{"formula": "CdVI₄", "sg": "C2/m, no. 12", "xc": "r2SCAN+U+rVV10", "E_f [eV per atom]": -0.74}
{"formula": "Ca₆Ir₂Ag", "sg": "Immm, no. 71", "xc": "r²SCAN", "E_f [eV per atom]": -0.31}
{"formula": "Ti4Ru7Ge6", "sg": "Im-3m", "xc": "r²SCAN", "E_f [eV per atom]": -0.51}
{"formula": "AgAuSn4", "sg": "P2/m", "xc": "r²SCAN", "E_f [eV per atom]": 0.05}
{"formula": "Sr₄F₉", "sg": "I4/mmm, no. 139", "xc": "r²SCAN", "E_f [eV per atom]": -3.88}
{"formula": "TaVIr₂", "sg": "P4/mmm, no. 123", "xc": "r²SCAN", "E_f [eV per atom]": -0.64}
{"formula": "C2H7N7O", "sg": "P21/c", "xc": "r2SCAN+rVV10", "E_f [eV per atom]": -0.26}
{"formula": "Li₃CaFeN₃", "sg": "R3̄, no. 148", "xc": "r²SCAN", "E_f [eV per atom]": -0.65}